Within r2SCAN, As on Ga's site near the interface of Al2O3 on In0.5Ga0.5As(110) (0.9 Å into the In0.5Ga0.5As from interface 2, the lower (110) face of In0.5Ga0.5As against Al2O3, at a site bonded to 3 As + 1 O) (remark: one site in one model; one charge is only metastable; includes a wider rearrangement of the stack; not converged with the cell's size; the same calculation in HSE06 missed its lab check) is found to have a thermodynamic charge-state transition energy (0/-1) from the valence band top of In₀.₅Ga₀.₅As of 0.38 eV.